Computed values

crystal; symmetry; theory; total magnetic moment per atom [μB per atom]
PtPb; P63/mmc; r²SCAN; 0.00
IBrCl₂; P1̄; r2SCAN+D4; 0.00
AgPtF₆ (silver platinum fluoride); P1̄; HSE06; 0.00
NpAu₂Ge₂ (neptunium gold germanide); I4/mmm; r²SCAN; 0.00
CaU₃O₁₀ (calcium uranium oxide); P1̄; r²SCAN; 0.00
Zr-Sn compound Zr₅Sn₃; P6₃/mcm; PBE; 0.00
FeSbO4; Pnc2; r2SCAN+rVV10; 0.00
TlSnF3; P21; r2SCAN+rVV10; 0.00
rucklidgeite (PbBi2Te4); R-3m; rev-vdW-DF2; 0.00
YRu₃P₂ (yttrium ruthenium phosphide); P6/mmm; r²SCAN; 0.00
CsCo₂F₇ (cesium cobalt fluoride); I4/mcm; r2SCAN+U; 0.00
CoF₄ (cobalt fluoride); Cccm; r2SCAN+U; 0.00
Y3Ni2Ge3Si; Fdd2; r²SCAN; 0.00
Li2SiAs2; I-42d; r2SCAN+rVV10; 0.00
YAlCl₆ (yttrium aluminum chloride); Cc; r2SCAN+rVV10; 0.00
YCuSi; P63/mmc; PBEsol; 0.00